First-principles data

We ran SevenNet-l3i5 (machine-learned potential) on tetragonal Ag₂Cu₅ (No. 139) (started as I4/mmm) and found that its heat of formation is 0.0 eV atom⁻¹. When La2O3 (P-3m1) is measured, the refractive index is 2. When hexagonal lanthanum oxide is calculated with HSE06+BSE (remark: doubtful), the binding energy Eb of the lowest-energy direct exciton is 0.477 eV and the BSE refractive index at 589 nm is 2.204. Measurements on unstrained SiC (phase not stated) find a hole mass of 1 m_e (mean value). When 21R-silicon carbide (+2.25% shear strain between [1-100] and [11-20]) is calculated with r2SCAN, the direction-averaged hole mass mh (harmonic mean) is 0.651 mₑ, the total energy per atom referenced to zero strain is 3.384 meV atom⁻¹ and the tangential stress is 4.666 GPa. We ran SevenNet-l3i5 (machine-learned potential) on BaNiGe2 (Cmcm) (remark: without LO-TO splitting) and found that its ω_max(Γ) is 221 1/cm. We ran LDA on trigonal ordered Hf₀.₇₅Ti₀.₂₅SSe (No. 164) and found that its density of electronic states g(E) within roughly 0.4 eV on either side of the Fermi level is 0.198 states/eV per atom. When rhombohedral ordered Mg₀.₂₅Cd₀.₅Zn₀.₂₅Te (No. 160) (R3m order with 30% unlike pairs) is calculated with HSE06, the mass density is 5.144 g/cm3, the mean nearest-neighbour (NN) spacing is 2.758 angstrom, the a-axis lattice constant is 4.545 angstrom and the c-axis lattice parameter is 89.31 angstrom. We ran optB88-vdW on tetragonal CsRb₂PO₄ (No. 121) and found that its volume per atom is 20 Å³/atom. We ran HSE06 on orthorhombic Hf₄TiAl₃ (No. 69) (+4.5% biaxial strain in the (001) plane) and found that its calculated band gap is 0.0 eV. We ran PBEsol on HfScCu2Si2 (P21/m) (+1.2% biaxial strain in the (100) plane) and found that its density of electronic states g(E) within roughly 0.4 eV on either side of the Fermi level is 0.450 states/eV per atom, its total energy per atom referenced to zero strain is 3.846 meV atom⁻¹ and its average of the two in-plane principal stresses (tension taken as positive) is 3.417 GPa. We ran r²SCAN+D3(BJ) on monoclinic C₁₀H₂₄P₂O₄ (No. 12) (at 2 GPa) and found that its volume change is -12.54 %. We ran rev-vdW-DF2 on rhombohedral HfOCl₂ (No. 160) (at 0.5 GPa) and found that its calculated band gap is 2.8 eV. When cubic CdScPdNi (No. 215) is calculated with r2SCAN, the volume per atom is 16 Å³/atom.